DFT results

## In2AlGaSb3As (Cm)
PET-OMat-S (machine-learned potential) results
Debye characteristic temperature from elastic data: 226.8 K